We ran r2SCAN+rVV10 shifted to the HSE06 gap on gadolinium trichloride (GdCl3) (space group Cmcm, #63) and found that its lowest photon energy with direct absorption coefficient α_dir ≥ 1 μm⁻¹ is 4.84 eV, its calculated onset energy in excess of the band gap E_g is 0.28 eV, its lowest photon energy with direct absorption coefficient α_dir ≥ 10 μm⁻¹ is 5.51 eV, its optical absorption coefficient for vertical transitions at a wavelength of 589 nm is 0.00 per μm and its ideal solar cell efficiency for a 0.5 μm thick absorber with direct absorption only is 0.0 %.
We ran r2SCAN+rVV10 shifted to the HSE06 gap on C8H10N2O3 (space group Cc, #9) and found that its lowest photon energy with direct absorption coefficient α_dir ≥ 1 μm⁻¹ is 3.60 eV, its calculated onset energy in excess of the band gap E_g is 0.00 eV, its lowest photon energy with direct absorption coefficient α_dir ≥ 10 μm⁻¹ is 3.64 eV, its optical absorption coefficient for vertical transitions at a wavelength of 589 nm is 0.00 per μm and its ideal solar cell efficiency for a 0.5 μm thick absorber with direct absorption only is 0.9 %.
When CaPbMo2O8 (space group P-3m1) is calculated with r2SCAN shifted to the HSE06 gap+SOC, the lowest photon energy with direct absorption coefficient α_dir ≥ 1 μm⁻¹ is 4.35 eV, the calculated onset energy in excess of the band gap E_g is 0.01 eV, the lowest photon energy with direct absorption coefficient α_dir ≥ 10 μm⁻¹ is 4.78 eV, the optical absorption coefficient for vertical transitions at a wavelength of 589 nm is 0.00 per μm and the ideal solar cell efficiency for a 0.5 μm thick absorber with direct absorption only is 0.0 %.
When C10H17BN4O5 (space group P21) is calculated with r2SCAN+rVV10 shifted to the HSE06 gap, the lowest photon energy with direct absorption coefficient α_dir ≥ 1 μm⁻¹ is 4.69 eV, the calculated onset energy in excess of the band gap E_g is 0.00 eV, the lowest photon energy with direct absorption coefficient α_dir ≥ 10 μm⁻¹ is 4.69 eV, the optical absorption coefficient for vertical transitions at a wavelength of 589 nm is 0.00 per μm and the ideal solar cell efficiency for a 0.5 μm thick absorber with direct absorption only is 0.0 %.
We ran r2SCAN+U shifted to the HSE06 gap on manganous sulfate (MnSO4) (space group Pmn2_1, #31) and found that its lowest photon energy with direct absorption coefficient α_dir ≥ 1 μm⁻¹ is 6.55 eV, its calculated onset energy in excess of the band gap E_g is 0.44 eV, its lowest photon energy with direct absorption coefficient α_dir ≥ 10 μm⁻¹ is 6.87 eV, its optical absorption coefficient for vertical transitions at a wavelength of 589 nm is 0.00 per μm and its ideal solar cell efficiency for a 0.5 μm thick absorber with direct absorption only is 0.0 %.
We ran r2SCAN+rVV10 shifted to the HSE06 gap on C2H4LiN5O6 (space group C2/c) and found that its lowest photon energy with direct absorption coefficient α_dir ≥ 1 μm⁻¹ is 4.14 eV, its calculated onset energy in excess of the band gap E_g is 0.05 eV, its lowest photon energy with direct absorption coefficient α_dir ≥ 10 μm⁻¹ is 4.16 eV, its optical absorption coefficient for vertical transitions at a wavelength of 589 nm is 0.00 per μm and its ideal solar cell efficiency for a 0.5 μm thick absorber with direct absorption only is 0.0 %.
When Fe(NH3)3F3 (space group P21/c) is calculated with r2SCAN+U+rVV10 shifted to the HSE06 gap, the lowest photon energy with direct absorption coefficient α_dir ≥ 1 μm⁻¹ is 4.66 eV, the calculated onset energy in excess of the band gap E_g is 0.69 eV, the lowest photon energy with direct absorption coefficient α_dir ≥ 10 μm⁻¹ is 5.43 eV, the optical absorption coefficient for vertical transitions at a wavelength of 589 nm is 0.00 per μm and the ideal solar cell efficiency for a 0.5 μm thick absorber with direct absorption only is 0.0 %.
We ran r2SCAN shifted to the HSE06 gap on CsKNa2Li12Si4O16 (space group I4/m, #87) and found that its lowest photon energy with direct absorption coefficient α_dir ≥ 1 μm⁻¹ is 7.40 eV, its calculated onset energy in excess of the band gap E_g is 0.67 eV, its lowest photon energy with direct absorption coefficient α_dir ≥ 10 μm⁻¹ is 7.90 eV, its optical absorption coefficient for vertical transitions at a wavelength of 589 nm is 0.00 per μm and its ideal solar cell efficiency for a 0.5 μm thick absorber with direct absorption only is 0.0 %.
We ran r2SCAN+U shifted to the HSE06 gap on Ca4Al3CrSiBO14 (space group P1, #1) and found that its lowest photon energy with direct absorption coefficient α_dir ≥ 1 μm⁻¹ is 4.04 eV, its calculated onset energy in excess of the band gap E_g is 0.17 eV, its lowest photon energy with direct absorption coefficient α_dir ≥ 10 μm⁻¹ is 6.49 eV, its optical absorption coefficient for vertical transitions at a wavelength of 589 nm is 0.00 per μm and its ideal solar cell efficiency for a 0.5 μm thick absorber with direct absorption only is 0.0 %.
We ran r2SCAN shifted to the HSE06 gap on Na5ReO6 (space group C2/m, #12) and found that its lowest photon energy with direct absorption coefficient α_dir ≥ 1 μm⁻¹ is 3.90 eV, its calculated onset energy in excess of the band gap E_g is 0.17 eV, its lowest photon energy with direct absorption coefficient α_dir ≥ 10 μm⁻¹ is 4.22 eV, its optical absorption coefficient for vertical transitions at a wavelength of 589 nm is 0.00 per μm and its ideal solar cell efficiency for a 0.5 μm thick absorber with direct absorption only is 0.1 %.
We ran r2SCAN+rVV10 shifted to the HSE06 gap on C8H24Cl2N4 (space group P21/c) and found that its lowest photon energy with direct absorption coefficient α_dir ≥ 1 μm⁻¹ is 6.93 eV, its calculated onset energy in excess of the band gap E_g is 0.16 eV, its lowest photon energy with direct absorption coefficient α_dir ≥ 10 μm⁻¹ is 7.18 eV, its optical absorption coefficient for vertical transitions at a wavelength of 589 nm is 0.00 per μm and its ideal solar cell efficiency for a 0.5 μm thick absorber with direct absorption only is 0.0 %.
When lanthanum indium oxide (LaInO3) (space group P2_1/m, #11) is calculated with r2SCAN shifted to the HSE06 gap, the lowest photon energy with direct absorption coefficient α_dir ≥ 1 μm⁻¹ is 4.25 eV, the calculated onset energy in excess of the band gap E_g is 0.42 eV, the lowest photon energy with direct absorption coefficient α_dir ≥ 10 μm⁻¹ is 4.88 eV, the optical absorption coefficient for vertical transitions at a wavelength of 589 nm is 0.00 per μm and the ideal solar cell efficiency for a 0.5 μm thick absorber with direct absorption only is 0.0 %.
We ran r2SCAN shifted to the HSE06 gap on KLiCdH4 (space group P6_3, #173) and found that its lowest photon energy with direct absorption coefficient α_dir ≥ 1 μm⁻¹ is 5.21 eV, its calculated onset energy in excess of the band gap E_g is 0.09 eV, its lowest photon energy with direct absorption coefficient α_dir ≥ 10 μm⁻¹ is 5.53 eV, its optical absorption coefficient for vertical transitions at a wavelength of 589 nm is 0.00 per μm and its ideal solar cell efficiency for a 0.5 μm thick absorber with direct absorption only is 0.0 %.
We ran r2SCAN+U shifted to the HSE06 gap on FeSe2O5 (space group C2/c, #15) and found that its lowest photon energy with direct absorption coefficient α_dir ≥ 1 μm⁻¹ is 2.85 eV, its calculated onset energy in excess of the band gap E_g is 0.12 eV, its lowest photon energy with direct absorption coefficient α_dir ≥ 10 μm⁻¹ is 4.33 eV, its optical absorption coefficient for vertical transitions at a wavelength of 589 nm is 0.00 per μm and its ideal solar cell efficiency for a 0.5 μm thick absorber with direct absorption only is 4.6 %.
We ran r2SCAN shifted to the HSE06 gap on CaBi2B4O10 (space group P-1, #2) and found that its lowest photon energy with direct absorption coefficient α_dir ≥ 1 μm⁻¹ is 4.91 eV, its calculated onset energy in excess of the band gap E_g is 0.03 eV, its lowest photon energy with direct absorption coefficient α_dir ≥ 10 μm⁻¹ is 5.03 eV, its optical absorption coefficient for vertical transitions at a wavelength of 589 nm is 0.00 per μm and its ideal solar cell efficiency for a 0.5 μm thick absorber with direct absorption only is 0.0 %.
When Ag2P2O5F2 (space group C2/c) is calculated with r2SCAN+rVV10 shifted to the HSE06 gap, the lowest photon energy with direct absorption coefficient α_dir ≥ 1 μm⁻¹ is 4.82 eV, the calculated onset energy in excess of the band gap E_g is 0.88 eV, the lowest photon energy with direct absorption coefficient α_dir ≥ 10 μm⁻¹ is 7.38 eV, the optical absorption coefficient for vertical transitions at a wavelength of 589 nm is 0.00 per μm and the ideal solar cell efficiency for a 0.5 μm thick absorber with direct absorption only is 0.0 %.
We ran r2SCAN+rVV10 shifted to the HSE06 gap on C5H6F6O2 (space group P1) and found that its lowest photon energy with direct absorption coefficient α_dir ≥ 1 μm⁻¹ is 7.79 eV, its calculated onset energy in excess of the band gap E_g is 0.08 eV, its lowest photon energy with direct absorption coefficient α_dir ≥ 10 μm⁻¹ is 8.72 eV, its optical absorption coefficient for vertical transitions at a wavelength of 589 nm is 0.00 per μm and its ideal solar cell efficiency for a 0.5 μm thick absorber with direct absorption only is 0.0 %.
We ran r2SCAN shifted to the HSE06 gap on CsRbTeF6 (space group P3, #143) and found that its lowest photon energy with direct absorption coefficient α_dir ≥ 1 μm⁻¹ is 6.23 eV, its calculated onset energy in excess of the band gap E_g is 0.01 eV, its lowest photon energy with direct absorption coefficient α_dir ≥ 10 μm⁻¹ is 6.24 eV, its optical absorption coefficient for vertical transitions at a wavelength of 589 nm is 0.00 per μm and its ideal solar cell efficiency for a 0.5 μm thick absorber with direct absorption only is 0.0 %.
We ran r2SCAN+rVV10 shifted to the HSE06 gap on Cs3InSe3 (space group C2/m, #12) and found that its lowest photon energy with direct absorption coefficient α_dir ≥ 1 μm⁻¹ is 3.17 eV, its calculated onset energy in excess of the band gap E_g is 0.17 eV, its lowest photon energy with direct absorption coefficient α_dir ≥ 10 μm⁻¹ is 3.70 eV, its optical absorption coefficient for vertical transitions at a wavelength of 589 nm is 0.00 per μm and its ideal solar cell efficiency for a 0.5 μm thick absorber with direct absorption only is 2.9 %.
When olivine-type cadmium orthogermanate is calculated with r2SCAN shifted to the HSE06 gap, the lowest photon energy with direct absorption coefficient α_dir ≥ 1 μm⁻¹ is 3.57 eV, the calculated onset energy in excess of the band gap E_g is 0.75 eV, the lowest photon energy with direct absorption coefficient α_dir ≥ 10 μm⁻¹ is 4.28 eV, the optical absorption coefficient for vertical transitions at a wavelength of 589 nm is 0.00 per μm and the ideal solar cell efficiency for a 0.5 μm thick absorber with direct absorption only is 1.3 %.
We ran r2SCAN+U shifted to the HSE06 gap on CaCoTeO5 (space group C2/c, #15) and found that its lowest photon energy with direct absorption coefficient α_dir ≥ 1 μm⁻¹ is 3.56 eV, its calculated onset energy in excess of the band gap E_g is 0.83 eV, its lowest photon energy with direct absorption coefficient α_dir ≥ 10 μm⁻¹ is 4.36 eV, its optical absorption coefficient for vertical transitions at a wavelength of 589 nm is 0.00 per μm and its ideal solar cell efficiency for a 0.5 μm thick absorber with direct absorption only is 1.6 %.
We ran r2SCAN+rVV10 shifted to the HSE06 gap on Cs6Cl5F (space group C2/m) and found that its lowest photon energy with direct absorption coefficient α_dir ≥ 1 μm⁻¹ is 6.32 eV, its calculated onset energy in excess of the band gap E_g is 0.06 eV, its lowest photon energy with direct absorption coefficient α_dir ≥ 10 μm⁻¹ is 6.76 eV, its optical absorption coefficient for vertical transitions at a wavelength of 589 nm is 0.00 per μm and its ideal solar cell efficiency for a 0.5 μm thick absorber with direct absorption only is 0.0 %.
When HgNpGe2O8 (space group C2/m, #12) is calculated with r2SCAN shifted to the HSE06 gap, the lowest photon energy with direct absorption coefficient α_dir ≥ 1 μm⁻¹ is 3.16 eV, the calculated onset energy in excess of the band gap E_g is 0.17 eV, the lowest photon energy with direct absorption coefficient α_dir ≥ 10 μm⁻¹ is 3.95 eV, the optical absorption coefficient for vertical transitions at a wavelength of 589 nm is 0.00 per μm and the ideal solar cell efficiency for a 0.5 μm thick absorber with direct absorption only is 3.1 %.
When RbNpSbO6 (space group Imma, #74) is calculated with r2SCAN shifted to the HSE06 gap, the lowest photon energy with direct absorption coefficient α_dir ≥ 1 μm⁻¹ is 3.76 eV, the calculated onset energy in excess of the band gap E_g is 0.80 eV, the lowest photon energy with direct absorption coefficient α_dir ≥ 10 μm⁻¹ is 3.96 eV, the optical absorption coefficient for vertical transitions at a wavelength of 589 nm is 0.00 per μm and the ideal solar cell efficiency for a 0.5 μm thick absorber with direct absorption only is 0.4 %.